DFT results

the reaction Co(iPr-amd)2* → Co(iPr-amd)* + iPr-amd* on Si-terminated CoSi2(111) precovered with 6.1 H per nm² (1.49 nm² cell, iPr-amd: N,N'-diisopropylacetamidinate) was studied in rev-vdW-DF2 (remark: the barrier may be far too high, as the path may not begin at the reactant's lowest pose; a lower path may have been missed), where its transition-state Co–N bond length for the bond being broken equals 2.70 Å, its abs(ν<sub>imag</sub>) at the TS, rigid slab equals 64 1/cm, its net Bader charge of the adsorbate at the transition state equals -0.99 e and its zero-point energy contribution to the forward activation barrier equals 0.00 eV.